{"formula": "O-vacancy defect near the interface of an amorphous SiO2 film on amorphous InGaZnO4", "case": "4.2 Å from interface 1 in a-InGaZnO4, coordinated by 1 Ga and 2 In, EF at the a-InGaZnO4 VBM, chemical potential referenced to O2 molecules", "xc": "r2SCAN", "remark": "one site in one model; not checked against measurements", "defect formation energy in charge state +1 [eV]": 2.27}
{"formula": "a-InGaZnO (In:Ga:Zn = 1:1:4)", "case": "48 Zn atoms, non-defective cell, melt-quench realization 3", "xc": "HSE06 on r2SCAN geometries", "remark": "such values missed their lab check; a learned potential made the glass", "mean absolute ⁶⁷Zn quadrupolar coupling constant C_Q over all sites [MHz]": 18.8, "average absolute nuclear quadrupole coupling constant (C_Q) of ⁶⁷Zn for the 40 sites with 4-fold oxygen coordination [MHz]": 19.1, "average absolute nuclear quadrupole coupling constant (C_Q) of ⁶⁷Zn for the 7 sites with 5-fold oxygen coordination [MHz]": 17.8}
{"formula": "zinc-blende Ge0.5Si0.5", "case": "germanium-site nitrogen (NGe)", "xc": "DD-RSH-CAM", "remark": "a charge may not be stable; this method missed its lab check", "ε(+1/0) − Ev [eV]": 0.01, "Ec − ε(+1/0) [eV]": 1.00}
{"formula": "polar orthorhombic (Pca21) HfO2 with Sr on 3.12% of the cation sites and compensating vacancies on 1.56% of the O sites", "case": "clamped to the polar phase's (001) plane at +1% biaxial strain, in its own lowest orientation, one quasi-random Hf31SrO63 cell", "xc": "LDA", "remark": "not checked against measurements", "film energy relative to the polar orthorhombic phase (Pca2_1) film [meV per formula unit]": -5.6}
{"formula": "wurtzite GaN with Li on 4.17% of the cation sites and Zr on 8.33% of the cation sites", "case": "stress-free, one quasi-random Ga42Zr4Li2N48 cell, single domain", "xc": "HSE06", "remark": "not checked against measurements", "elastic modulus C11 [GPa]": 320, "elastic modulus C12 [GPa]": 127, "elastic modulus C13 [GPa]": 103, "elastic modulus C33 [GPa]": 328, "elastic modulus C44 [GPa]": 88}
{"formula": "first intermediate in the aqueous oxidation of the Ge-Ge bond of GeF3-GeH3 (a cluster model of germanium) by HO2⁻", "case": "3 further explicit waters, etchant at 1 mol/L, multistep oxidation; at this point: adduct", "xc": "ωB97M-V/SMD//B3LYP-D4", "Wiberg bond index of the Ge–Ge bond to the leaving group": 0.90, "charge of the central Ge in Knizia's intrinsic atomic orbital scheme [e]": 1.44, "charge of the departing Ge atom in the intrinsic atomic orbital basis [e]": 0.25, "WBI of the newly formed Ge–O bond": 0.67}
{"formula": "clean W(110)", "case": "reaction [CH3O3S]* + HfCp(NMe2)3 → NMe2* + [CH3O3S]Hf(C5H5)(NMe2)2* (HfCp(NMe2)3 = (cyclopentadienyl)tris(dimethylamido)hafnium) at a full inhibitor layer of methanesulfonic acid (bound by MeSO3H → CH3SO3* + ½ H2; 6.1 per nm²), in-plane cell area 1.48 nm², pressure of the gas 10 Pa", "xc": "transition-state theory on optB88-vdW//r2SCAN+rVV10", "remark": "not checked against measurements; from a constrained structure, not a true saddle; with estimated vibrations", "log k (base 10, k in s⁻¹) for the surface reaction from the adsorbed state at 250 °C": -79.9}
{"formula": "wurtzite AlN", "sg": "P63mc", "case": "Co on Al's site, charge -1, 3 unpaired electrons, no free-carrier scattering, 1e20 defects/cm³, 300 K, relaxation-time approximation", "xc": "r2SCAN + T-matrix and Boltzmann transport", "remark": "this method missed its lab check on dopants that give free carriers; the defect's scattering is probably a little low; leaves out scattering by the defect's spin or reorientation", "vibrational frequency below which modes carry 50% of the phonon heat flux [THz]": 3.3, "MFP below which phonons contribute 50% of the lattice thermal conductivity [nm]": 540}
{"formula": "SiBr2CH3 adsorbed on the (131) surface of C54-phase TiSi2 with mixed Si/Ti termination (lattice parameters a < b < c)", "xc": "rev-vdW-DF2", "remark": "this method missed its lab check; some starts fell apart, so it may be short-lived", "formation energy with CH4(g), SiH4(g), HBr(g) and H2(g) as reference species [eV]": -3.68}
{"formula": "Pca2₁ HfO2", "case": "(111) film, equibiaxial strain +2% (tensile positive)", "xc": "r2SCAN", "remark": "not checked against measurements", "a-axis length [Å]": 5.299, "b-axis lattice constant [Å]": 5.071, "lattice constant c [Å]": 5.091}
{"formula": "the gas-phase dissociation tBuCOOH → (CH3)2CC(O)OH + CH3", "case": "parent molecule: pivalic acid", "xc": "r2SCAN-D4//ωB97X-D3(BJ)", "remark": "not checked against measurements", "ΔE_diss(0 K) [eV]": 2.86}
{"formula": "amorphous SiO2 with 4.1 OH/nm²", "case": "HfI4 adsorbed on a full inhibitor layer of acetic acid (bound by AcOH + OH* → C2H3O2* + H2O; 3.4 per nm²), in-plane cell area 1.45 nm², pressure of the gas 10 Pa", "xc": "transition-state theory on ωB97M-V//r2SCAN+rVV10", "remark": "not checked against measurements; one patch of a glass that a learned potential made; the slab has a lower form; with estimated vibrations", "log10 of the fractional coverage of physisorbed or chemisorbed intact molecules in equilibrium with the gas at 250 °C, not counting reactions": 0.0}
{"formula": "Sn_In-H complex near the amorphous Al2O3/bixbyite In2O3(001) interface", "case": "in the bixbyite In2O3 region, d = 6.6 Å from interface 1", "xc": "r2SCAN", "remark": "one site in one model; not checked against measurements", "binding energy (positive if bound) relative to interstitial H 7.3 Å into the bixbyite In2O3 (Fermi level at the VBM of bixbyite In2O3) [eV]": -0.46, "binding energy (positive if bound) relative to interstitial H 7.3 Å into the bixbyite In2O3 (Fermi level at mid-gap of bixbyite In2O3) [eV]": -0.46, "binding energy (positive if bound) relative to interstitial H 7.3 Å into the bixbyite In2O3 (Fermi level at the CBM of bixbyite In2O3) [eV]": -0.46}
{"formula": "fcc Rh Σ11[1-10](113) STGB", "xc": "r2SCAN", "remark": "this method missed its lab check", "grain boundary energy [J m⁻²]": 0.515, "excess volume divided by interface area, δV [Å]": 0.12}
{"formula": "polar orthorhombic (Pca21) Hf0.5Zr0.5O2 with Gd on 6.25% of the cation sites and compensating vacancies on 1.56% of the O sites", "case": "(001) film at 0% biaxial strain, one quasi-random Hf15Zr15Gd2O63 cell, single domain, axis 1 the long one and 3 along the polarization as counted from fluorite", "xc": "r2SCAN", "remark": "not checked against measurements", "elastic modulus C44 [GPa]": 85, "elastic modulus C55 [GPa]": 76, "elastic modulus C66 [GPa]": 112}
{"formula": "isolated slab with 6 metal-atom layers built from bulk P42/nmc ZrO2 in the (001) orientation", "case": "indexed in a 3.6 × 3.6 × 5.2 Å basis, double-sided NH3 adsorption, 2 per side per 26 Å² cell", "xc": "HSE06 on r2SCAN+rVV10 geometries", "remark": "this method missed its lab check; it may have no barrier to the lower form; sensitive to the arrangement of H; only metastable; the k-mesh can miss a band edge", "average bulk-referenced IP of the two surfaces [eV]": 5.16}
{"formula": "a-GaZnO (Ga:Zn = 1:1)", "case": "O atom (neighbours Ga at 1.90 Å (which has 3 O), Zn at 1.93 Å (3 O), Zn at 2.03 Å (4 O), Zn at 2.22 Å (6 O); 2.54 Å from the defect) at an O vacancy (charge +1; the missing O was bonded to 2 Ga and 2 Zn; nearest metals Ga at 1.8 Å, Ga at 1.8 Å, Zn at 2.3 Å, Zn at 2.4 Å and Zn at 3.5 Å)", "xc": "LAK on r2SCAN geometries", "remark": "not checked against measurements; a learned potential made the glass; this form is never the stable one in HSE06", "¹⁷O Fermi contact term [MHz]": -80.0, "smallest-magnitude principal value of the ¹⁷O hyperfine tensor [MHz]": -64.0, "principal ¹⁷O HFCC (middle in magnitude) [MHz]": -64.0, "largest-magnitude principal component of the oxygen-17 hyperfine interaction [MHz]": -111}
{"formula": "Ru(0001)-p(2×2)-O (θ = 1/4, hcp sites)", "case": "C atom (in C9H15Pt; bonded to H, 2 C and Pt; one of 4 alike) of the adsorbed product of the step Pt(MeCp)Me3 → C9H15Pt* + H* (Pt(MeCp)Me3 dissociates at a C-H bond of the ring's methyl), at a coverage of 0.99/nm²", "xc": "PBEsol ΔSCF on r2SCAN+rVV10 geometries", "remark": "not checked against measurements; the product may have lower forms", "core-level C 1s binding-energy shift (relative to C bonded to H, 2 C and Pt in gaseous Pt(MeCp)Me3, 1.43, 1.43 and 2.33 Å from its heavy neighbours, after adding the adsorbate-free surface's work function) [eV]": -0.18}
{"formula": "gas-phase ion-pair formation e⁻ + SiMe(OMe)3 → SiMe(OMe)2⁺ + OCH3⁻ + e⁻", "xc": "PBE0-D3(BJ)//ωB97X-D3(BJ)", "remark": "not checked against measurements", "minimum energy thermochemically required for the reaction at 0 K [eV]": 9.57}
{"formula": "zinc- and silicon-codoped wurtzite GaN, with 16.7% and 16.7% of cation sites occupied, respectively", "case": "single-domain, fully relaxed Ga32Zn8Si8N48 supercell, one special quasi-random structure", "xc": "LDA", "remark": "not checked against measurements", "elastic modulus C11 [GPa]": 359, "elastic modulus C12 [GPa]": 138, "elastic modulus C13 [GPa]": 105, "elastic modulus C33 [GPa]": 402, "elastic modulus C44 [GPa]": 94}
{"formula": "clean Si(100)-p(2×2) with buckled dimers", "case": "surface Si atom (bonded to 3 Si, and to Ru of the adsorbate; 0.2 Å below the adsorbate-free surface's top heavy atom) beside intact adsorbed RuCp2, at a coverage of 0.85/nm²", "xc": "r2SCAN ΔSCF on r2SCAN+rVV10 geometries", "remark": "its lab check passed, but had no case like this; partly dissociated, with a bond stretched by over 18%", "Si 2p3/2 core-electron binding energy (CEBE) from the adsorbate-free substrate's vacuum level on a scale anchored to one measured line [eV]": 104.10, "silicon 2p3/2 core-electron binding energy shift (ΔCEBE) from the same level in the substrate [eV]": -0.14, "initial-state term of ΔEB(Si 2p3/2) relative to the substrate line [eV]": -0.16, "screening component of the substrate-referenced silicon 2p3/2 binding-energy shift [eV]": 0.02}
{"formula": "non-crystalline Si2N2O with functional groups at areal densities of 1.7 nm⁻² (NH2), 3.4 nm⁻² (OH) and 3.4 nm⁻² (NH)", "case": "etch step (*NH)(*O)SiF2 + HCl(g) → (*O)SiClF2···*NH2 (HCl adding across the Si-N back bond; once the site has reacted with 1 HF), on the Si atom with Si–F (1.58, 1.60 Å), Si–O (1.62 Å) and Si–N (1.68 Å) bonds in the starting structure, 1.18 nm² per cell", "xc": "r2SCAN+rVV10", "remark": "one patch of a glass that a learned potential made; one site of one small amorphous model; the surface is metastable, as it has a lower form", "position of the slab's highest filled level prior to reaction, with the vacuum level set to zero [eV]": -5.50, "E_LUMO − E_vac of the slab before reaction [eV]": -1.10}
{"formula": "perovskite GdScO3", "case": "(001) film at +1% biaxial strain, space group P21/m", "xc": "PBEsol", "remark": "not checked against measurements", "strain energy E_strain relative to the zero-stress cell [meV per formula unit]": 9.8, "mean of the two in-plane principal stresses (tension taken as positive) [GPa]": 2.6}
{"formula": "Si DB with three O nearest neighbours near the Si(110)/SiO2 interface (model #2)", "case": "3.5 Å into the amorphous SiO2 from interface 1, EF at the VBM of Si, vs. H2 molecules", "xc": "HISS", "remark": "one site in one model; not checked against measurements", "defect formation energy at charge 0, measured from the H-passivated configuration of the site [eV]": 1.93, "defect formation energy at charge -1, measured from the H-passivated configuration of the site [eV]": 4.31}